Calculated properties

Si-Si bond oxidation of SiF<sub>3</sub>-Si(GeH<sub>3</sub>)<sub>3</sub> (SiGe cluster model) by HO<sub>2</sub>⁻ in aqueous solution, 3 further explicit waters, etchant at 1 mol/L, multistep oxidation by ωB97M-V/SMD//B3LYP-D4 (remark: this method missed its lab check; no saddle was found, so a constrained structure stands in for it) => electronic energy of the first transition state (Si-O bond formation) relative to the separated reactants -29.6 kJ/mol
breaking of the Ge-Si bond in a cluster model of SiGe, GeH<sub>2</sub>F-SiH<sub>3</sub>, on reaction with OH⁻ in the aqueous phase, 3 further explicit waters, etchant at 1 mol/L, associative path by ωB97M-V/SMD//B3LYP-D4 (remark: this method missed its lab check; no saddle was found, so a constrained structure stands in for it) => electronic energy of the first transition state (Ge-O bond formation) relative to the separated reactants -20.0 kJ/mol, electronic energy of the second transition state (Ge–Si bond breaking) with respect to the isolated reactants 24.1 kJ/mol, ΔE‡_elec (separated reactants → TS3, Ge–O bond formation) 22.4 kJ/mol